First-principles data

BaCaHf2O6 (space group I-42m), at 1.5 GPa
functional: DFT (PBEsol)
volume change: -0.929 %

Al₂NP (space group P3m1, #156), under 10 GPa pressure
functional: DFT-LDA
volume change: -6.852 %

K2CdHgCl6 (space group P4/mmm), at 1.5 GPa
functional: DFT (PBEsol)
volume change: -3.818 %

ScAgF₄ (space group P4/mmm, #123), under 8 GPa pressure
functional: DFT (PBEsol)
volume change: -10.34 %

AuBi3 (space group P4/mmm), at 2 GPa
functional: DFT (PBEsol)
volume change: -3.245 %

PbSiCSn (space group P3m1, #156), under 4.5 GPa pressure
functional: rev-vdW-DF2
volume change: -6.699 %

ordered GaTe₀.₅Se₀.₅ (space group P6̄m2, #187), under 3 GPa pressure
functional: PBE+D3(BJ)
volume change: -7.695 %

GaAs (space group P6₃/mmc, #194), under 12 GPa pressure
functional: DFT (PBEsol)
volume change: -11.00 %

Zr2InS3 (space group P-3m1), at 0.5 GPa
functional: DFT (PBE)
volume change: -1.255 %

LiZn₄PBi₂ (space group P4/mmm, #123), under 4.5 GPa pressure
functional: DFT (PBEsol)
volume change: -10.46 %

ZrTiO4 (space group P-4m2), at 12 GPa
functional: DFT (PBEsol)
volume change: -5.561 %

wurtzite CdS, under 4 GPa pressure
functional: DFT (PBE)
volume change: -6.248 %

BiTlSe₂ (space group R3̄m, #166), under 1.5 GPa pressure
functional: DFT (r2SCAN)
volume change: -3.409 %

Zr5CuPb3 (space group P63/mcm), at 2 GPa
functional: DFT (PBE)
volume change: -1.861 %

ZnPbSe₂ (space group P3m1, #156), under 1 GPa pressure
functional: DFT (PBE)
volume change: -2.963 %

TiNb₄CN₄ (space group R3m, #160), under 2.5 GPa pressure
functional: DFT (r2SCAN)
volume change: -0.799 %